Calculated properties

Mn3Ir in P63/mmc (compare: elements) was studied in RPBE, where its volume calculated with the RPBE functional equals 13.76 Å³ per atom, its RPBE formation energy equals -0.174 eV atom⁻¹ and its maximum local magnetic moment (RPBE) equals 3.15 μ_B.
In16SbAs15 in #217 was studied in r²SCAN+rVV10, where its net magnetic moment μ equals 0.0 μB per atom.
Ni2HfSi in #194 was studied in DFT (r2SCAN), where its bulk elastic modulus equals 197 GPa.
Within a fit to the RPA's screening (on r²SCAN's bands), Zn16SnSi7O40 in #8 is found to have a range-separation parameter of 1.32 Å⁻¹.